cubic GaAs, substitutional carbon on the arsenic site, in the q = -1 charge state; DFT-r2SCAN (remark: such values missed their lab check; one k-point can split like atoms by about 0.3 eV); average change in arsenic 3d binding energy from its perfect-crystal value for 12 atoms 3.9 Å from the defect center (initial-state approximation) -0.28 eV